DFT results

Compound & Symmetry & Theory & Mean electron effective mass [electron masses] \\
\hline
2H-stannic sulfide & No. 164 & rev-vdW-DF2 & 0.39 \\